C on O's site near the interface of amorphous Al2O3 on bixbyite In2O3(001), 0.4 Å into the amorphous Al2O3 from interface 1 by TASK (remark: one site in one model; includes a wider rearrangement of the stack; the same calculation in HSE06 missed its lab check) => position of the +4/-2 defect level above the bixbyite In₂O₃ valence band maximum 2.05 eV